Computed values

At the r²SCAN+rVV10 level, adsorbed ClF3 on clean anatase-TiO2(101) (molecularly adsorbed at 0.86 per nm²) (remark: not checked against measurements; at best metastable, as a reacted form is lower in r2SCAN+rVV10) shows an adsorption energy, defined as E(adsorbate/surface) − E(surface) − E(free adsorbate) of -1.21 eV.
According to ωB97M-V//r²SCAN+rVV10, HF on the clean TiO2-terminated tetragonal SrTiO3(001) surface (molecularly adsorbed at 0.83 per nm²) (remark: not checked against measurements; the real surface's reconstruction is left out; at best metastable, as a reacted form is lower in r2SCAN+rVV10) has an adsorption energy, defined as E(adsorbate/surface) − E(surface) − E(free adsorbate) of -0.51 eV.
According to rev-vdW-DF2//r²SCAN+rVV10, hexafluorobutadiene adsorbed on Si(100)-(2×1), with one OH and one H on each dimer, and every OH on the same side of the row (coverage 0.85 per nm², intact) (remark: not checked against measurements; at best metastable, as a reacted form is lower in r2SCAN+rVV10) has an adsorption energy, defined as E(adsorbate/surface) − E(surface) − E(free adsorbate) of -0.34 eV.
According to RPA+rSE@PBEsol//r²SCAN+rVV10, SiH3(NMe2) adsorbed on fluorinated monoclinic HfO2(-111), with 18.3 F per nm² (coverage 0.76 per nm², intact) (remark: not checked against measurements; the surface is metastable, as it has a lower form; a bond of the surface opens) has an adsorption energy, defined as E(adsorbate/surface) − E(surface) − E(free adsorbate) of -1.05 eV.
At the optB88-vdW//rev-vdW-DF2 level, Ru(dmbd)(CO)3 adsorbed on Ru(10-11) (dmbd: 2,3-dimethylbutadiene) (remark: the same calculation in rev-vdW-DF2 missed its lab check; some starts fell apart, so it may be short-lived) shows an energy of adsorption (negative = exothermic) of -4.16 eV and a formation energy referenced to solid Ru and gas-phase CH4, H2O and H2 of 6.70 eV.
At the RPBE level, H2O2 on Mo(110) bearing a (2×1) half layer of O at threefold sites (molecularly adsorbed at 0.89 per nm²) (remark: not checked against measurements; at best metastable, as a reacted form is lower in r2SCAN+rVV10) shows an adsorption energy, defined as E(adsorbate/surface) − E(surface) − E(free adsorbate) of -0.20 eV.
According to HSE06-D3//r²SCAN+rVV10, SiCl4 adsorbate on a hydroxylated monoclinic ZrO2(001) surface with a bridging OH coverage of 7.5 per nm² (molecularly adsorbed at 0.93 per nm²) (remark: not checked against measurements) has an adsorption energy, defined as E(adsorbate/surface) − E(surface) − E(free adsorbate) of -1.85 eV.
According to r²SCAN+rVV10//rev-vdW-DF2, RhCl(CO)2* on Al/Rh-terminated RhAl(110) precovered with 11.9 H*/nm² (lateral cell area: 1.01 nm²) (remark: the same calculation in rev-vdW-DF2 missed its lab check on clean surfaces) has an energy of adsorption (negative = exothermic) of -3.24 eV.
According to HSE06-D3//r²SCAN+rVV10, MoCl5 adsorbed on bare α-Al2O3(0001) (coverage 0.73 per nm², intact) (remark: not checked against measurements; partly dissociated, with a bond stretched by over 18%; at best metastable, as a reacted form is lower in r2SCAN+rVV10; a bond of the surface opens) has an adsorption energy, defined as E(adsorbate/surface) − E(surface) − E(free adsorbate) of -3.32 eV.
At the optB88-vdW//rev-vdW-DF2 level, HCN adsorbed on Ir(111) already carrying 6.8 CN adsorbates per square nanometre (lateral cell area: 1.03 nm²) (remark: the same calculation in rev-vdW-DF2 missed its lab check on clean surfaces; the search may have missed a lower arrangement of the layer) shows an energy of adsorption (negative = exothermic) of -1.49 eV and a change in adsorbate binding energy from the clean surface (positive = weakened, negative = strengthened) of -0.21 eV.
According to r²SCAN+rVV10, Zn(acac)2/Cu(111) (bare surface) (molecularly adsorbed at 0.67 per nm²) (remark: this method missed its lab check) has an adsorption energy, defined as E(adsorbate/surface) − E(surface) − E(free adsorbate) of -1.85 eV.
At the r²SCAN+rVV10 level, aniline adsorbed on bare β-Si3N4(0001) (coverage 0.67 per nm², intact) (remark: not checked against measurements; the surface is metastable, as it has a lower form) shows an adsorption energy, defined as E(adsorbate/surface) − E(surface) − E(free adsorbate) of -4.16 eV.
At the r²SCAN+rVV10//rev-vdW-DF2 level, H2O on tetragonal WSi2(112) with Si termination (remark: the same calculation in rev-vdW-DF2 missed its lab check) shows an energy of adsorption (negative = exothermic) of -0.59 eV.
At the rev-vdW-DF2//r²SCAN+rVV10 level, Co(CO)3(NO) on partially silylated alpha-cristobalite SiO2(101) with 2.4 OSiMe3 and 2.4 OH per nm² (molecularly adsorbed at 0.61 per nm²) (remark: not checked against measurements; one of several forms of this termination) shows an adsorption energy, defined as E(adsorbate/surface) − E(surface) − E(free adsorbate) of -0.41 eV.
At the r²SCAN+rVV10 level, H2O2 adsorbed on hydroxylated hexagonal La2O3(0001), with 10.0 OH per nm² (coverage 0.83 per nm², intact) (remark: not checked against measurements; one of several forms of this termination; the surface is metastable, as it has a lower form) shows an adsorption energy, defined as E(adsorbate/surface) − E(surface) − E(free adsorbate) of -1.29 eV.
According to ωB97M-V//r²SCAN+rVV10, RuCp2 adsorbed on fluorinated β-Ga2O3(010), with 2.9 terminal F and 8.7 bridging F per nm² (coverage 0.73 per nm², intact) (remark: not checked against measurements; the surface is metastable, as it has a lower form; a bond of the surface opens) has an adsorption energy, defined as E(adsorbate/surface) − E(surface) − E(free adsorbate) of -1.44 eV.